DFT results

Task: estimate the DFT (r2SCAN) result for P in place of Si at the coincidence heterointerface of tetragonal MoSi2(110) and TiN(001) (most open Si site substituted (one solute per 1.06 nm²), 6:12 commensurate cells, misorientation 1.7°, TiN strains 2.7% and -3.8%) (remark: not checked against measurements; an idealized interface, with no sites tried inside the TiN).
Answer: energy change on moving the solute from a substitutional site in bulk MoSi2 to the segregation site -0.55 eV